Relaxed structures from a DFT study of atomic H adsorbed on Si-terminated TaSi2(10-12) precovered with 5.9 Si per nm²

They can include metastable forms and reference structures, such as a clean host or a free molecule. Learned potentials proposed many of the starting structures, and made any amorphous part.

A slab (HSi69Ta27), relaxed in rev-vdW-DF2 with the first 45 atoms held:
97
Lattice="14.3049 0 0 -4.6427 10.6756 0 0 0 22.5" pbc="T T F"
Si 10.787 1.638 6
Si 6.519 2.264 6.038
Si -0.298 5.197 6
Si 9.74 5.822 6.038
Si 2.923 8.755 6
Si -1.344 9.381 6.038
Si 13.721 0.529 6.488
Si 2.636 4.087 6.488
Si 5.857 7.646 6.488
Ta 8.317 0.564 6.88
Si 4.068 1.101 6.86
Ta 11.538 4.123 6.88
Si 7.289 4.66 6.86
Ta 0.454 7.681 6.88
Si 10.509 8.218 6.86
Ta 0.257 3.004 7.31
Ta 3.478 6.563 7.31
Ta 6.698 10.121 7.31
Ta 1.67 0.107 7.74
Ta 4.891 3.665 7.74
Ta 8.112 7.224 7.74
Si 9.069 3.049 7.759
Si -2.015 6.607 7.759
Si 1.205 10.166 7.759
Si 12.182 1.921 8.132
Si 1.098 5.48 8.132
Si 4.319 9.038 8.132
Si 6.761 2.045 8.581
Si 2.493 2.671 8.62
Si 9.981 5.604 8.581
Si 5.714 6.229 8.62
Si -1.103 9.162 8.581
Si 8.935 9.788 8.62
Si 9.695 0.936 9.069
Si -1.389 4.494 9.069
Si 1.831 8.053 9.069
Si 0.042 1.508 9.442
Si 3.263 5.067 9.442
Si 6.483 8.625 9.442
Ta 4.291 0.971 9.461
Ta 7.512 4.53 9.461
Ta 10.733 8.088 9.461
Ta 10.536 3.411 9.891
Ta -0.548 6.97 9.891
Ta 2.672 10.528 9.891
Ta 11.936 0.503 10.32
Si 5.059 3.454 10.309
Si 8.272 7.018 10.326
Ta 4.082 7.621 10.317
Si -2.823 10.564 10.287
Ta 0.866 4.056 10.352
Si 8.164 2.31 10.715
Si 11.415 5.861 10.689
Si 0.309 9.416 10.698
Si 2.751 2.481 11.16
Si 12.772 3.026 11.168
Si 5.986 6.052 11.217
Si 1.676 6.623 11.18
Si 9.205 9.594 11.159
Si 4.899 10.153 11.202
Si -2.192 8.455 11.635
Si 5.662 1.325 11.661
Si 8.87 4.897 11.717
Ta 0.345 1.385 12
Ta 3.497 4.955 12.08
Ta 6.761 8.543 12.059
Si 10.325 1.961 12.155
Si -0.711 5.494 12.16
Si 2.479 9.067 12.183
Ta 3.271 0.271 12.378
Ta 6.515 3.811 12.421
Ta 9.744 7.379 12.43
Ta 11.129 4.467 12.827
Ta 7.886 0.913 12.87
Si 4.115 7.421 12.93
Ta 0.012 8.018 12.872
Si 12.015 0.337 12.983
Si 1.11 3.899 13.098
Si 4.248 2.696 13.246
Si -3.622 9.782 13.33
Si 7.466 6.293 13.356
Si -1.221 3.011 13.645
Si 1.738 6.288 13.639
Si -2.253 6.832 13.58
Si 8.9 3.32 13.73
Si 5.168 10.087 13.732
Si 0.914 10.375 13.683
Si 8.46 8.888 14.139
Si 1.799 1.801 14.184
Si 4.906 5.228 14.234
Si 13.787 0.754 14.634
Si 5.695 7.857 14.607
Si 6.783 2.355 14.743
Si -1.46 9.44 14.678
Si 3.906 1.109 15.102
Si 7.027 4.708 15.195
H 8.211 8.548 15.581

A slab (HSi69Ta27), relaxed in rev-vdW-DF2 with the first 45 atoms held:
97
Lattice="14.3049 0 0 -4.6427 10.6756 0 0 0 22.5" pbc="T T F"
Si 10.787 1.638 6
Si 6.519 2.264 6.038
Si -0.298 5.197 6
Si 9.74 5.822 6.038
Si 2.923 8.755 6
Si -1.344 9.381 6.038
Si 13.721 0.529 6.488
Si 2.636 4.087 6.488
Si 5.857 7.646 6.488
Ta 8.317 0.564 6.88
Si 4.068 1.101 6.86
Ta 11.538 4.123 6.88
Si 7.289 4.66 6.86
Ta 0.454 7.681 6.88
Si 10.509 8.218 6.86
Ta 0.257 3.004 7.31
Ta 3.478 6.563 7.31
Ta 6.698 10.121 7.31
Ta 1.67 0.107 7.74
Ta 4.891 3.665 7.74
Ta 8.112 7.224 7.74
Si 9.069 3.049 7.759
Si -2.015 6.607 7.759
Si 1.205 10.166 7.759
Si 12.182 1.921 8.132
Si 1.098 5.48 8.132
Si 4.319 9.038 8.132
Si 6.761 2.045 8.581
Si 2.493 2.671 8.62
Si 9.981 5.604 8.581
Si 5.714 6.229 8.62
Si -1.103 9.162 8.581
Si 8.935 9.788 8.62
Si 9.695 0.936 9.069
Si -1.389 4.494 9.069
Si 1.831 8.053 9.069
Si 0.042 1.508 9.442
Si 3.263 5.067 9.442
Si 6.483 8.625 9.442
Ta 4.291 0.971 9.461
Ta 7.512 4.53 9.461
Ta 10.733 8.088 9.461
Ta 10.536 3.411 9.891
Ta -0.548 6.97 9.891
Ta 2.672 10.528 9.891
Ta 11.936 0.507 10.316
Si 5.058 3.449 10.305
Ta 0.87 4.057 10.345
Si 8.271 7.009 10.319
Ta 4.081 7.631 10.311
Si -2.813 10.567 10.306
Si 8.162 2.313 10.714
Si 11.405 5.854 10.699
Si 0.31 9.42 10.697
Si 2.747 2.475 11.187
Si 12.774 3.029 11.177
Si 5.975 6.05 11.191
Si 1.689 6.623 11.163
Si 9.177 9.578 11.158
Si 4.896 10.175 11.187
Si -2.2 8.443 11.619
Si 5.644 1.315 11.668
Si 8.883 4.886 11.711
Ta 0.344 1.384 12.017
Ta 6.734 8.54 12.006
Ta 3.508 4.975 12.082
Si 10.358 1.939 12.187
Si -0.713 5.506 12.177
Si 2.49 9.053 12.198
Ta 6.517 3.822 12.397
Ta 9.713 7.373 12.43
Ta 3.26 0.242 12.457
Ta 11.135 4.457 12.839
Ta 7.871 0.919 12.866
Si 4.213 7.454 12.917
Ta 0.021 8.028 12.853
Si 12.042 0.282 12.993
Si 1.097 3.913 13.082
Si 4.246 2.745 13.255
Si 7.458 6.261 13.3
Si -3.756 9.785 13.342
Si 1.753 6.312 13.616
Si -2.296 6.846 13.605
Si -1.225 2.967 13.663
Si 8.883 3.3 13.727
Si 5.149 10.093 13.714
Si 0.926 10.367 13.72
Si 1.806 1.828 14.228
Si 4.922 5.258 14.244
Si 8.25 8.58 14.261
Si -1.691 9.16 14.492
Si 13.78 0.702 14.672
Si 6.616 2.348 14.675
Si 5.821 7.941 14.661
Si 3.994 1.24 15.09
Si 7.039 4.665 15.174
H -1.639 9.377 15.977

A slab (HSi69Ta27), relaxed in rev-vdW-DF2 with the first 45 atoms held:
97
Lattice="14.3049 0 0 -4.6427 10.6756 0 0 0 22.5" pbc="T T F"
Si 10.787 1.638 6
Si 6.519 2.264 6.038
Si -0.298 5.197 6
Si 9.74 5.822 6.038
Si 2.923 8.755 6
Si -1.344 9.381 6.038
Si 13.721 0.529 6.488
Si 2.636 4.087 6.488
Si 5.857 7.646 6.488
Ta 8.317 0.564 6.88
Si 4.068 1.101 6.86
Ta 11.538 4.123 6.88
Si 7.289 4.66 6.86
Ta 0.454 7.681 6.88
Si 10.509 8.218 6.86
Ta 0.257 3.004 7.31
Ta 3.478 6.563 7.31
Ta 6.698 10.121 7.31
Ta 1.67 0.107 7.74
Ta 4.891 3.665 7.74
Ta 8.112 7.224 7.74
Si 9.069 3.049 7.759
Si -2.015 6.607 7.759
Si 1.205 10.166 7.759
Si 12.182 1.921 8.132
Si 1.098 5.48 8.132
Si 4.319 9.038 8.132
Si 6.761 2.045 8.581
Si 2.493 2.671 8.62
Si 9.981 5.604 8.581
Si 5.714 6.229 8.62
Si -1.103 9.162 8.581
Si 8.935 9.788 8.62
Si 9.695 0.936 9.069
Si -1.389 4.494 9.069
Si 1.831 8.053 9.069
Si 0.042 1.508 9.442
Si 3.263 5.067 9.442
Si 6.483 8.625 9.442
Ta 4.291 0.971 9.461
Ta 7.512 4.53 9.461
Ta 10.733 8.088 9.461
Ta 10.536 3.411 9.891
Ta -0.548 6.97 9.891
Ta 2.672 10.528 9.891
Ta 11.94 0.508 10.315
Si 5.052 3.465 10.315
Si 8.275 7.013 10.322
Ta 4.079 7.629 10.325
Si -2.825 10.558 10.302
Ta 0.872 4.058 10.355
Si 8.171 2.316 10.712
Si 11.405 5.866 10.701
Si 0.31 9.407 10.703
Si 2.752 2.472 11.181
Si 12.774 3.042 11.182
Si 5.976 6.043 11.204
Si 1.682 6.639 11.183
Si 9.183 9.576 11.155
Si 4.897 10.176 11.194
Si 5.673 1.362 11.621
Si -2.205 8.452 11.648
Si 8.884 4.891 11.714
Ta 0.324 1.387 12.003
Ta 6.739 8.54 12.007
Ta 3.498 4.962 12.091
Si 10.354 1.946 12.169
Si -0.714 5.516 12.16
Si 2.497 9.049 12.158
Ta 3.283 0.239 12.409
Ta 6.518 3.814 12.424
Ta 9.726 7.377 12.435
Ta 11.142 4.463 12.836
Ta 7.884 0.926 12.863
Si 4.22 7.429 12.943
Ta 0.004 8.059 12.925
Si 12.036 0.287 12.975
Si 1.079 3.886 13.089
Si 4.246 2.695 13.281
Si 7.471 6.276 13.304
Si -3.723 9.803 13.338
Si 1.704 6.259 13.626
Si -2.269 6.833 13.602
Si -1.24 2.954 13.68
Si 8.916 3.316 13.722
Si 5.171 10.104 13.724
Si 0.964 10.476 13.652
Si 1.799 1.784 14.188
Si 4.886 5.167 14.252
Si 8.267 8.629 14.251
H 0.819 9.03 14.465
Si 13.75 0.721 14.666
Si 5.829 7.966 14.674
Si -1.732 9.41 14.652
Si 6.826 2.377 14.767
Si 3.9 1.026 15.11
Si 7.035 4.739 15.181

A slab (HSi69Ta27), relaxed in rev-vdW-DF2 with the first 45 atoms held:
97
Lattice="14.3049 0 0 -4.6427 10.6756 0 0 0 22.5" pbc="T T F"
Si 10.787 1.638 6
Si 6.519 2.264 6.038
Si -0.298 5.197 6
Si 9.74 5.822 6.038
Si 2.923 8.755 6
Si -1.344 9.381 6.038
Si 13.721 0.529 6.488
Si 2.636 4.087 6.488
Si 5.857 7.646 6.488
Ta 8.317 0.564 6.88
Si 4.068 1.101 6.86
Ta 11.538 4.123 6.88
Si 7.289 4.66 6.86
Ta 0.454 7.681 6.88
Si 10.509 8.218 6.86
Ta 0.257 3.004 7.31
Ta 3.478 6.563 7.31
Ta 6.698 10.121 7.31
Ta 1.67 0.107 7.74
Ta 4.891 3.665 7.74
Ta 8.112 7.224 7.74
Si 9.069 3.049 7.759
Si -2.015 6.607 7.759
Si 1.205 10.166 7.759
Si 12.182 1.921 8.132
Si 1.098 5.48 8.132
Si 4.319 9.038 8.132
Si 6.761 2.045 8.581
Si 2.493 2.671 8.62
Si 9.981 5.604 8.581
Si 5.714 6.229 8.62
Si -1.103 9.162 8.581
Si 8.935 9.788 8.62
Si 9.695 0.936 9.069
Si -1.389 4.494 9.069
Si 1.831 8.053 9.069
Si 0.042 1.508 9.442
Si 3.263 5.067 9.442
Si 6.483 8.625 9.442
Ta 4.291 0.971 9.461
Ta 7.512 4.53 9.461
Ta 10.733 8.088 9.461
Ta 10.536 3.411 9.891
Ta -0.548 6.97 9.891
Ta 2.672 10.528 9.891
Ta 11.939 0.506 10.318
Si 5.057 3.449 10.298
Si 8.278 7.017 10.323
Ta 4.08 7.624 10.313
Si -2.828 10.562 10.29
Ta 0.868 4.062 10.352
Si 8.166 2.321 10.713
Si 11.411 5.872 10.699
Si 0.307 9.423 10.7
Si 2.754 2.494 11.171
Si 12.773 3.035 11.178
Si 5.958 6.026 11.225
Si 1.685 6.638 11.183
Si 9.188 9.58 11.175
Si 4.894 10.181 11.202
Si -2.195 8.465 11.642
Si 5.646 1.331 11.674
Si 8.889 4.9 11.714
Ta 0.332 1.382 12.002
Ta 6.729 8.525 12.026
Ta 3.511 4.985 12.062
Si 10.346 1.944 12.168
Si -0.702 5.498 12.155
Si 2.487 9.055 12.217
Ta 3.255 0.276 12.379
Ta 6.536 3.792 12.386
Ta 9.741 7.375 12.434
Ta 11.152 4.461 12.833
Ta 7.875 0.942 12.878
Si 4.265 7.498 12.906
Ta 0.02 8.025 12.872
Si 12.032 0.276 12.986
Si 1.097 3.88 13.093
Si 4.238 2.75 13.26
Si 7.499 6.243 13.299
Si -3.652 9.787 13.346
Si 1.669 6.217 13.629
Si -2.249 6.831 13.576
Si -1.232 2.95 13.67
Si 8.95 3.314 13.711
Si 5.131 10.083 13.739
Si 0.912 10.389 13.685
Si 1.791 1.803 14.174
Si 8.296 8.62 14.251
Si 4.574 5.544 14.447
Si 13.764 0.695 14.652
Si 6.818 2.492 14.736
Si 5.878 7.986 14.699
Si -1.447 9.466 14.667
Si 3.888 1.143 15.1
Si 6.786 4.869 15.13
H 3.584 5.823 15.565
